First-principles data

vacancy on the Si site near the interface of the HfO2/SiO2 layers on Si(110), 4-fold Si-coordinated site in Si, 4.4 Å away from interface 1, where the upper Si(110) face meets SiO2 by HSE06 (remark: one site in one model; one charge is only metastable; a nearby site is lower; a lower state of another sort isn't counted; this method missed its lab check) => E − Ev of Si for the vertical +2 → +1 transition 0.10 eV, E_rel (q: +2 → +1, after the vertical transition) 0.26 eV, E − Ev of Si for the vertical +1 → +2 transition -0.41 eV, E_rel (q: +1 → +2, after the vertical transition) 0.26 eV, mass-weighted distortion ΔQ (+2/+1) 2.6 amu^½ Å